Calculated properties

crystal & space group & theory & largest altermagnetic splitting [eV] & mean altermagnetic splitting [eV] & lead of the best altermagnetic order over the best other [meV per magnetic atom] \\
\hline
orthorhombic AgFe$_{2}$F$_{8}$ & #53 & r2SCAN+U & 0.31 & 0.109 & 15.3 \\
monoclinic GaMo$_{2}$O$_{6}$ & #7 & r2SCAN+U & 0.07 & 0.010 & 3.2 \\